First-principles data

| compound | symmetry | method | mass density [g cm⁻³] | mean nearest-neighbour distance [Å] | unit-cell edge length a [Å] | c-axis length [Å] | mean bond length between the Ag site and its 14 nearest neighbours [Å] |
|---|---|---|---|---|---|---|---|
| tetragonal FeNi₃AgAl₃ | P4mm, No. 99 | PBE | 6.955 | 2.494 | 2.882 | 12.09 | 2.836 |